First-principles data

At the r2SCAN level, CaAg6Zn6 [Immm, No. 71] shows an ε″ (interband, 0.5 eV) of 97, an ε″ (interband, 0.75 eV) of 76, an ε″ (interband, 1 eV) of 51, an ε″ (interband, 1.25 eV) of 40, an ε″ (interband, 1.5 eV) of 27 and an ε″ (interband, 2 eV) of 12. At the r2SCAN level, BaCa2Mg2Sn2 [R-3m, No. 166] shows a reflectance at 450 nm of 55 %, a reflectance at 550 nm of 51 %, a reflectance at 633 nm of 47 % and a reflectance at 650 nm of 47 %. At the r²SCAN+U level, Ba2CoNbO6 [I4/mmm, No. 139] shows a cell volume per atom of 13 A^3/atom. According to r2SCAN, YFe4Si [Cmmm, No. 65] has a principal component of the electric field gradient at the yttrium site of -9.33 ×10²¹ V/m², an asymmetry parameter of the electric field gradient at Y of 0.77, a principal component of the electric field gradient at the silicon site of 2.40 ×10²¹ V/m² and an asymmetry parameter of the electric field gradient at Si of 0.32. At the r2SCAN level, ZrInSn2 [P4/mmm, No. 123] shows a reflection dip wavelength λ_dip of 420 nm and a dip reflectance of 53 %. At the r2SCAN level, Li4YPu3S8 [R-3m] shows a me* (∥ ab) of 4.4 mₑ and an electron mass parallel to the c-axis of 22 mₑ. According to r²SCAN+rVV10, KPaP2 [R-3m, No. 166] has an ab-plane hole mass of 1.4 mₑ and a hole effective mass along [001] of 40 mₑ. At the r2SCAN level, CuAl [I41/amd] shows an Al quadrupolar coupling constant CQ (absolute value) of 0.232 MHz and a highest ν_NQR(Al) of 0.070 MHz.